Simulation summary

Mg2InSbN4 (space group Pmn21); r2SCAN meta-GGA; lattice constant a: 6.832 Å; lattice constant b: 5.943 Å; lattice constant c: 5.487 Å; density: 5.087 g/cm³; mean distance to the nearest neighbour: 2.037 Å; mean distance from In to its 4 nearest neighbours: 2.169 Å
TiWInC (space group P-6m2); DFT-LDA; density of states within about 0.2 eV of the Fermi level: 0.472 states/eV per atom
Mo$_3$WSe$_4$Te$_4$ (space group P3m1, no. 156), shear strain of +3.38% between the [1$\bar{1}$00] and [11$\bar{2}$0] directions; r²SCAN+D3(BJ); mean distance to the nearest neighbour: 2.611 Å; shortest distance from Se to its first shell of neighbours: 2.535 Å; longest distance from Se to its first shell of neighbours: 2.568 Å
NaSr$_2$InBr$_6$ (sodium strontium indium bromide) (space group R3, no. 146); MACE-MPA-0 (machine-learned potential); volume: 38.0 Å³/atom
Ba$_4$SeTe$_3$ (space group Cmmm, no. 65); PET-MAD-S 1.6 (machine-learned potential) (remark: without LO-TO splitting); highest zone-center phonon frequency: 117 cm-1
intermetallic Hf$_2$Cr$_3$Mn (space group R$\bar{3}$m, no. 166), uniaxial strain ∥ [11$\bar{2}$0]: +2.4%; HSE06 hybrid DFT; calculated band gap: 0.00 eV
Pb$_3$S$_2$Se (space group P$\bar{3}$m1, no. 164); PET-MAD-S 1.6 (machine-learned potential); volume: 27.7 Å³/atom
Ti$_3$S$_2$Se$_4$ (space group P$\bar{3}$m1, no. 164); LAK; density of states within about 0.2 eV of the Fermi level: 0.207 states/eV per atom
chromium ditelluride (space group P6$_3$/mmc, no. 194); rVV10 (remark: not the ground state; doubtful); volume: 25.4 Å³/atom
Sc4GeO8 (space group C2/m); rigid-ion Morse (force field); volume: 13.0 Å³/atom
CdSc$_2$InN (cadmium scandium indium nitride) (space group P4/mmm, no. 123); DFT-LDA; density of states within about 0.2 eV of the Fermi level: 0.440 states/eV per atom
BiSbSeTe$_2$ (space group P2/m, no. 10), uniaxial strain ∥ [010]: -1.5%; DFT-LDA; volume: 29.9 Å³/atom